Relaxed structures from a DFT study of Ir on Si's site at the 90° Shockley partial in Si (Fd-3m)

They can include metastable forms and reference structures, such as a clean host or a free molecule. Learned potentials proposed many of the starting structures, and made any amorphous part.

The defect in the dipole's cell (IrSi575, net moment 1 μB), relaxed in r2SCAN:
576
Lattice="18.8602 -18.9094 0.0129 21.0645 18.9094 -0.0214 0 0 15.3992" pbc="T T T"
Si 19.641 -16.149 0.018
Si 21.829 -15.347 0.02
Si 15.072 -12.997 0.014
Si 21.739 -12.99 0.015
Si 17.293 -12.202 0.017
Si 23.923 -12.161 0.015
Si 10.549 -9.867 0.016
Si 17.263 -9.836 0.013
Si 23.9 -9.82 0.012
Si 19.489 -9.052 0.013
Si 19.519 -6.691 0.013
Si 26.129 -6.7 0.008
Si 8.259 -5.883 0.01
Si 15.071 -5.896 0.006
Si 21.747 -5.902 0.011
Si 28.343 -5.94 0.045
Si 15.17 -3.529 0.004
Si 21.862 -3.544 0.004
Si 3.678 -2.757 0.019
Si 17.445 -2.756 0.004
Si 24.102 -2.756 -0.003
Si 17.74 -0.406 0.013
Si 1.081 0.397 0.029
Si 20.26 2.747 0.005
Si 34.016 2.704 0.013
Si 7.34 2.793 0.002
Si 13.744 2.897 0.017
Si 29.332 3.424 0.041
Si 22.511 3.542 0.003
Si 36.225 3.548 0.004
Si 15.954 3.605 0.007
Si 29.362 5.823 0.018
Si 16.016 5.94 0.011
Si 22.618 5.901 0.003
Si 31.609 6.64 -0.002
Si 18.226 6.71 0.003
Si 24.863 6.676 0.003
Si 24.893 9.044 0.001
Si 11.644 9.066 -0.005
Si 18.248 9.056 0.006
Si 13.851 9.822 0.03
Si 20.456 9.849 -0.002
Si 27.128 9.827 0.013
Si 20.421 12.205 -0.004
Si 27.103 12.204 0.001
Si 16.023 12.94 -0.008
Si 22.63 12.995 -0.006
Si 22.534 15.354 -0.009
Si 18.099 16.134 -0.013
Si 28.394 -3.598 0.082
Si 3.347 -0.397 0.08
Si 7.629 0.429 0.072
Si 13.832 12.153 0.067
Si 30.603 -2.859 0.173
Si 13.349 0.614 0.263
Si 31.138 -0.614 0.661
Si 11.135 0.618 1.255
Si 33.34 -0.607 1.662
Si 11.72 -3.423 1.806
Si 10.578 2.869 1.761
Si 16.324 -16.147 1.941
Si 18.525 -15.345 1.944
Si 18.423 -12.988 1.939
Si 25.024 -12.959 1.925
Si 13.897 -12.255 1.938
Si 20.63 -12.197 1.938
Si 13.894 -9.862 1.93
Si 20.598 -9.841 1.935
Si 27.188 -9.821 1.912
Si 16.134 -9.062 1.94
Si 29.407 -9.102 1.935
Si 9.431 -9.042 1.942
Si 22.806 -9.042 1.937
Si 29.404 -6.785 1.95
Si 16.167 -6.685 1.942
Si 22.834 -6.692 1.935
Si 9.435 -6.637 1.93
Si 18.414 -5.907 1.939
Si 25.05 -5.911 1.931
Si 11.687 -5.823 1.869
Si 25.142 -3.559 1.931
Si 4.832 -3.534 1.949
Si 18.522 -3.543 1.938
Si 33.753 -2.896 1.931
Si 20.775 -2.752 1.926
Si 14.058 -2.699 1.909
Si 21.047 -0.4 1.911
Si 27.612 -0.425 1.875
Si 23.319 0.388 1.86
Si 37.708 0.402 1.914
Si 23.622 2.738 1.915
Si 4.075 2.761 1.935
Si 16.967 2.756 1.937
Si 32.733 3.385 1.929
Si 19.194 3.546 1.932
Si 25.916 3.486 1.907
Si 6.227 3.608 1.907
Si 12.712 3.732 1.923
Si 32.721 5.8 1.92
Si 19.297 5.902 1.929
Si 25.989 5.865 1.916
Si 12.735 6.039 1.934
Si 14.951 6.737 1.937
Si 21.521 6.697 1.927
Si 8.342 6.767 1.866
Si 28.267 9.027 1.936
Si 21.555 9.057 1.926
Si 17.154 9.847 1.931
Si 23.78 9.847 1.923
Si 17.119 12.19 1.931
Si 23.754 12.212 1.922
Si 19.31 12.988 1.924
Si 25.978 13.008 1.926
Si 19.208 15.338 1.913
Si 21.394 16.143 1.915
Si 21.08 18.502 1.926
Si 31.595 -6.014 2.027
Si 27.353 -2.779 1.977
Si 7.056 -2.705 1.957
Si 14.53 -0.37 2.01
Si 4.478 0.414 2.001
Si 16.748 0.401 1.961
Si 30.384 2.645 2.028
Si 28.251 6.626 1.957
Si 14.955 9.064 1.95
Si 31.583 -3.69 2.102
Si 6.792 -0.339 2.107
Si 29.81 0.339 2.317
Si 11.234 -0.34 3.463
Si 34.252 0.336 3.678
Si 9.468 3.684 3.697
Si 26.09 -9.07 3.843
Si 12.777 -9.031 3.847
Si 12.793 -6.631 3.825
Si 24.072 -2.758 3.848
Si 10.66 -2.647 3.754
Si 24.295 -0.404 3.821
Si 36.565 -0.417 3.784
Si 1.102 0.404 3.846
Si 26.511 0.376 3.764
Si 33.987 2.703 3.827
Si 13.684 2.787 3.831
Si 22.524 3.54 3.841
Si 36.21 3.531 3.836
Si 22.629 5.904 3.845
Si 9.451 6.008 3.768
Si 24.875 6.685 3.837
Si 24.91 9.061 3.842
Si 20.413 12.194 3.849
Si 27.146 12.252 3.846
Si 22.62 12.985 3.846
Si 22.515 15.341 3.841
Si 18.11 16.146 3.839
Si 19.647 -16.146 3.869
Si 21.832 -15.342 3.871
Si 15.065 -13.011 3.858
Si 21.734 -12.991 3.864
Si 17.289 -12.213 3.862
Si 23.926 -12.194 3.86
Si 10.548 -9.871 3.863
Si 23.891 -9.851 3.858
Si 17.263 -9.848 3.86
Si 19.488 -9.06 3.86
Si 19.521 -6.7 3.858
Si 26.093 -6.743 3.855
Si 28.308 -6.042 3.864
Si 15.055 -5.869 3.865
Si 21.745 -5.905 3.858
Si 8.322 -5.803 3.864
Si 28.336 -3.737 3.854
Si 34.821 -3.612 3.882
Si 15.13 -3.491 3.869
Si 21.847 -3.55 3.851
Si 8.31 -3.388 3.854
Si 3.652 -2.767 3.865
Si 17.425 -2.742 3.865
Si 3.334 -0.406 3.871
Si 17.724 -0.393 3.921
Si 13.431 0.429 3.903
Si 19.996 0.396 3.87
Si 20.273 2.748 3.853
Si 26.985 2.703 3.87
Si 7.295 2.893 3.858
Si 15.903 3.553 3.859
Si 29.356 5.821 3.913
Si 15.993 5.905 3.862
Si 31.609 6.634 3.853
Si 18.208 6.688 3.854
Si 11.643 6.772 3.857
Si 18.237 9.039 3.853
Si 11.641 9.09 3.867
Si 13.858 9.815 3.882
Si 20.445 9.838 3.852
Si 27.151 9.859 3.853
Si 13.842 12.137 3.915
Si 16.02 12.955 3.865
Si 30.467 -2.872 4.029
Si 29.323 3.422 3.975
Si 7.703 0.603 4.124
Si 29.909 -0.619 4.523
Si 9.907 0.609 5.125
Si 27.694 -0.61 5.507
Si 10.445 2.853 5.63
Si 11.711 -3.433 5.739
Si 27.294 -2.891 5.73
Si 33.413 -0.432 5.712
Si 37.695 0.394 5.705
Si 8.357 6.75 5.717
Si 21.101 18.51 5.743
Si 16.3 -16.156 5.786
Si 18.507 -15.357 5.792
Si 18.413 -12.998 5.79
Si 25.023 -12.943 5.798
Si 13.941 -12.207 5.783
Si 20.622 -12.207 5.79
Si 20.588 -9.852 5.788
Si 13.916 -9.83 5.771
Si 27.195 -9.827 5.764
Si 22.796 -9.059 5.782
Si 29.4 -9.064 5.8
Si 9.43 -9.047 5.789
Si 16.152 -9.047 5.782
Si 16.182 -6.68 5.779
Si 22.817 -6.713 5.784
Si 29.396 -6.743 5.813
Si 9.434 -6.646 5.786
Si 31.601 -6.003 5.847
Si 18.427 -5.905 5.783
Si 25.027 -5.943 5.778
Si 11.682 -5.831 5.764
Si 4.817 -3.552 5.78
Si 25.089 -3.608 5.776
Si 18.534 -3.546 5.78
Si 33.705 -2.795 5.783
Si 7.026 -2.708 5.771
Si 14.02 -2.694 5.819
Si 20.783 -2.75 5.778
Si 21.065 -0.4 5.788
Si 4.318 0.408 5.822
Si 16.59 0.407 5.846
Si 23.303 0.405 5.769
Si 16.956 2.749 5.785
Si 4.079 2.773 5.784
Si 23.6 2.755 5.777
Si 19.191 3.538 5.776
Si 25.87 3.538 5.77
Si 32.859 3.507 5.785
Si 6.236 3.631 5.802
Si 12.657 3.589 5.759
Si 12.701 5.936 5.771
Si 19.296 5.898 5.777
Si 25.971 5.901 5.774
Si 32.785 5.88 5.774
Si 14.916 6.694 5.787
Si 21.524 6.687 5.773
Si 28.229 6.664 5.807
Si 14.937 9.033 5.803
Si 21.556 9.048 5.774
Si 28.259 9.05 5.786
Si 17.144 9.816 5.779
Si 23.781 9.832 5.771
Si 17.12 12.158 5.776
Si 23.75 12.198 5.768
Si 19.305 12.987 5.773
Si 25.972 12.993 5.77
Si 19.21 15.344 5.77
Si 21.399 16.146 5.769
Si 31.582 -3.68 5.9
Si 6.526 -0.373 5.884
Si 14.267 -0.332 5.948
Si 30.635 2.678 5.884
Si 31.228 0.37 6.17
Si 9.814 -0.372 7.311
Si 26.771 0.355 7.509
Si 10.409 -2.68 7.597
Si 24.457 -0.407 7.634
Si 34.515 0.369 7.602
Si 9.465 3.679 7.59
Si 9.442 6.003 7.645
Si 19.641 -16.149 7.718
Si 21.829 -15.346 7.72
Si 15.072 -12.996 7.714
Si 21.74 -12.989 7.715
Si 17.294 -12.201 7.717
Si 23.924 -12.158 7.714
Si 10.55 -9.864 7.716
Si 17.264 -9.836 7.713
Si 23.901 -9.816 7.71
Si 12.786 -9.052 7.698
Si 19.49 -9.051 7.713
Si 26.108 -9.033 7.689
Si 12.815 -6.666 7.675
Si 19.522 -6.69 7.713
Si 26.13 -6.694 7.703
Si 8.259 -5.883 7.71
Si 15.072 -5.895 7.706
Si 21.751 -5.9 7.711
Si 28.339 -5.921 7.729
Si 28.392 -3.58 7.667
Si 34.795 -3.633 7.692
Si 8.185 -3.51 7.699
Si 15.171 -3.529 7.705
Si 21.856 -3.542 7.707
Si 3.679 -2.757 7.72
Si 17.445 -2.756 7.706
Si 24.092 -2.749 7.699
Si 17.741 -0.406 7.713
Si 36.724 -0.411 7.663
Si 1.081 0.397 7.729
Si 19.98 0.397 7.694
Si 20.261 2.747 7.706
Si 27.024 2.71 7.652
Si 34.016 2.704 7.713
Si 7.34 2.793 7.703
Si 13.745 2.896 7.719
Si 29.335 3.432 7.742
Si 22.511 3.542 7.705
Si 36.225 3.548 7.704
Si 15.955 3.605 7.708
Si 29.364 5.829 7.719
Si 16.016 5.941 7.712
Si 22.618 5.901 7.703
Si 31.61 6.644 7.698
Si 18.227 6.71 7.704
Si 24.863 6.676 7.706
Si 11.642 6.754 7.692
Si 24.893 9.044 7.703
Si 11.637 9.081 7.706
Si 18.248 9.056 7.706
Si 13.849 9.824 7.727
Si 20.456 9.849 7.699
Si 27.129 9.828 7.713
Si 20.422 12.204 7.697
Si 27.103 12.204 7.701
Si 16.018 12.942 7.691
Si 22.63 12.995 7.695
Si 22.535 15.354 7.693
Si 18.095 16.133 7.694
Si 3.348 -0.397 7.781
Si 7.63 0.43 7.772
Si 13.827 12.154 7.758
Si 30.601 -2.858 7.858
Si 13.35 0.614 7.964
Si 31.135 -0.612 8.354
Si 11.135 0.618 8.955
Si 33.334 -0.607 9.36
Si 11.72 -3.424 9.506
Si 27.36 -2.739 9.542
Si 27.606 -0.391 9.55
Si 10.579 2.87 9.461
Si 16.325 -16.146 9.641
Si 18.526 -15.343 9.644
Si 18.425 -12.987 9.639
Si 25.026 -12.954 9.625
Si 13.897 -12.255 9.637
Si 20.632 -12.195 9.638
Si 13.894 -9.862 9.63
Si 20.601 -9.839 9.635
Si 27.189 -9.811 9.612
Si 16.134 -9.062 9.64
Si 29.395 -9.062 9.644
Si 9.432 -9.042 9.643
Si 22.809 -9.037 9.637
Si 16.168 -6.685 9.642
Si 22.842 -6.688 9.635
Si 9.436 -6.637 9.63
Si 18.416 -5.907 9.639
Si 25.057 -5.904 9.628
Si 11.687 -5.823 9.569
Si 25.153 -3.558 9.629
Si 4.833 -3.534 9.649
Si 18.524 -3.543 9.641
Si 33.721 -2.899 9.636
Si 20.778 -2.753 9.632
Si 14.058 -2.7 9.609
Si 21.05 -0.401 9.612
Si 23.322 0.386 9.561
Si 37.708 0.403 9.614
Si 23.623 2.736 9.617
Si 4.077 2.763 9.634
Si 16.968 2.756 9.637
Si 32.733 3.384 9.628
Si 19.195 3.546 9.633
Si 25.918 3.484 9.612
Si 6.228 3.612 9.606
Si 12.712 3.733 9.623
Si 32.721 5.8 9.619
Si 19.298 5.901 9.629
Si 25.99 5.863 9.62
Si 12.734 6.041 9.634
Si 14.95 6.74 9.637
Si 21.522 6.697 9.627
Si 8.344 6.774 9.566
Si 28.267 9.027 9.637
Si 14.953 9.067 9.649
Si 21.556 9.057 9.627
Si 17.153 9.848 9.63
Si 23.781 9.845 9.625
Si 17.116 12.191 9.629
Si 23.755 12.211 9.623
Si 19.308 12.989 9.623
Si 25.979 13.008 9.626
Si 19.207 15.339 9.615
Si 21.393 16.144 9.616
Si 21.08 18.503 9.626
Si 29.383 -6.727 9.666
Si 31.593 -6.021 9.719
Si 7.057 -2.705 9.656
Si 14.53 -0.372 9.71
Si 4.479 0.416 9.701
Si 16.749 0.401 9.661
Si 30.385 2.641 9.728
Si 28.251 6.627 9.658
Si 31.539 -3.706 9.802
Si 6.792 -0.338 9.807
Si 29.805 0.336 10.013
Si 11.234 -0.34 11.163
Si 34.249 0.334 11.375
Si 9.469 3.687 11.396
Si 12.776 -9.032 11.547
Si 26.107 -9.045 11.543
Si 12.793 -6.632 11.525
Ir 28.238 -3.634 11.496
Si 10.659 -2.648 11.454
Si 24.298 -0.412 11.522
Si 36.562 -0.417 11.483
Si 1.103 0.407 11.546
Si 26.516 0.351 11.468
Si 33.985 2.701 11.527
Si 13.685 2.785 11.529
Si 22.526 3.538 11.543
Si 36.209 3.531 11.535
Si 22.63 5.902 11.546
Si 9.45 6.012 11.467
Si 24.877 6.681 11.541
Si 24.911 9.058 11.544
Si 20.413 12.194 11.548
Si 27.146 12.251 11.546
Si 22.62 12.985 11.546
Si 22.517 15.342 11.54
Si 18.1 16.145 11.536
Si 19.65 -16.142 11.569
Si 21.836 -15.336 11.571
Si 15.064 -13.012 11.558
Si 21.74 -12.984 11.563
Si 17.288 -12.214 11.561
Si 23.934 -12.181 11.559
Si 10.548 -9.873 11.563
Si 17.264 -9.848 11.559
Si 23.903 -9.833 11.558
Si 19.489 -9.06 11.559
Si 19.525 -6.7 11.558
Si 26.116 -6.705 11.558
Si 15.055 -5.87 11.564
Si 21.75 -5.905 11.558
Si 28.322 -5.911 11.603
Si 8.322 -5.804 11.564
Si 34.807 -3.614 11.578
Si 15.13 -3.492 11.57
Si 21.864 -3.55 11.553
Si 8.31 -3.388 11.554
Si 3.653 -2.766 11.564
Si 24.095 -2.765 11.553
Si 17.425 -2.743 11.566
Si 3.335 -0.405 11.57
Si 17.726 -0.393 11.621
Si 13.431 0.427 11.602
Si 19.998 0.395 11.57
Si 20.274 2.747 11.554
Si 26.989 2.683 11.574
Si 7.295 2.895 11.557
Si 15.903 3.554 11.558
Si 29.356 5.817 11.613
Si 15.993 5.906 11.56
Si 31.608 6.631 11.553
Si 18.209 6.688 11.553
Si 11.641 6.781 11.553
Si 18.237 9.039 11.551
Si 11.636 9.103 11.562
Si 13.856 9.817 11.581
Si 20.445 9.838 11.551
Si 27.151 9.858 11.554
Si 13.839 12.139 11.614
Si 16.017 12.954 11.564
Si 30.385 -2.943 11.75
Si 29.322 3.416 11.675
Si 7.704 0.605 11.824
Si 29.895 -0.655 12.21
Si 9.907 0.609 12.824
Si 27.686 -0.668 13.201
Si 10.445 2.853 13.329
Si 11.71 -3.434 13.439
Si 33.412 -0.434 13.411
Si 37.694 0.395 13.403
Si 8.357 6.753 13.416
Si 21.101 18.511 13.441
Si 16.299 -16.156 13.485
Si 18.507 -15.357 13.492
Si 18.413 -12.998 13.49
Si 25.024 -12.94 13.497
Si 13.938 -12.211 13.483
Si 20.622 -12.208 13.489
Si 20.588 -9.854 13.487
Si 13.914 -9.834 13.47
Si 27.197 -9.822 13.464
Si 22.795 -9.062 13.482
Si 29.399 -9.057 13.497
Si 9.43 -9.049 13.489
Si 16.15 -9.049 13.482
Si 16.181 -6.681 13.478
Si 22.813 -6.719 13.486
Si 29.396 -6.728 13.518
Si 9.434 -6.647 13.485
Si 25.021 -5.955 13.483
Si 18.427 -5.906 13.481
Si 11.681 -5.832 13.463
Si 4.817 -3.551 13.48
Si 25.112 -3.629 13.476
Si 18.537 -3.547 13.479
Si 27.352 -2.974 13.502
Si 20.789 -2.753 13.476
Si 33.695 -2.795 13.478
Si 7.027 -2.708 13.471
Si 14.019 -2.694 13.518
Si 21.067 -0.403 13.489
Si 4.318 0.409 13.522
Si 16.59 0.407 13.545
Si 23.306 0.399 13.468
Si 16.955 2.75 13.484
Si 23.602 2.749 13.478
Si 4.08 2.774 13.483
Si 19.191 3.539 13.475
Si 25.876 3.521 13.475
Si 32.853 3.496 13.484
Si 6.237 3.633 13.501
Si 12.658 3.588 13.455
Si 12.702 5.934 13.463
Si 19.296 5.898 13.476
Si 25.974 5.888 13.476
Si 32.781 5.873 13.474
Si 14.916 6.695 13.486
Si 21.524 6.687 13.472
Si 28.229 6.661 13.507
Si 14.937 9.034 13.502
Si 21.555 9.048 13.473
Si 28.258 9.047 13.486
Si 17.144 9.816 13.477
Si 23.781 9.833 13.47
Si 17.12 12.158 13.474
Si 23.75 12.199 13.467
Si 19.304 12.988 13.471
Si 25.971 12.993 13.469
Si 19.21 15.345 13.464
Si 21.399 16.147 13.465
Si 31.605 -6.011 13.554
Si 31.569 -3.69 13.611
Si 6.527 -0.373 13.583
Si 14.267 -0.333 13.647
Si 30.628 2.662 13.581
Si 31.221 0.345 13.862
Si 9.814 -0.372 15.01
Si 26.775 0.314 15.222
Si 10.408 -2.68 15.296
Si 24.454 -0.415 15.336
Si 34.514 0.369 15.3
Si 9.465 3.678 15.288
Si 9.442 6.001 15.343
Si 12.785 -9.053 15.397
Si 26.107 -9.038 15.391
Si 12.815 -6.667 15.375
Si 34.801 -3.635 15.382
Si 8.184 -3.51 15.398
Si 36.724 -0.411 15.361
Si 19.979 0.398 15.392
Si 27.027 2.682 15.357
Si 11.646 6.743 15.384
